{"compound": "adsorbed atomic F on Al/Rh-terminated, (110)-oriented RhAl predosed with Cl to a coverage of 3.0 × 10¹⁴ atoms/cm²", "system": "1.01 nm² surface supercell", "method": "rev-vdW-DF2", "shortest F–Al bond length between adsorbate and surface [Å]": 1.71}